formula	system	functional	remark	result
HNO3 adsorbed on α-cristobalite SiO2(101) with 4.9 single silanols per nm²	coverage 0.61 per nm², intact	r²SCAN+rVV10	-	net Bader charge of the adsorbate -0.03 e; adsorption-induced vacuum level shift 0.07 eV
free pair of neutral sodium and rhodium atoms	ΔE = E_pair − ΣE_atom, lowest electronic state identified	scalar-relativistic LDA	not checked against measurements	interaction energy at a separation of 0.5 Å 961.9 eV; interaction energy at a separation of 0.6 Å 533.9 eV; interaction energy at a separation of 0.7 Å 316.1 eV; interaction energy at a separation of 0.8 Å 195.8 eV; interaction energy at a separation of 0.9 Å 123.9 eV; interaction energy at a separation of 1 Å 78.07 eV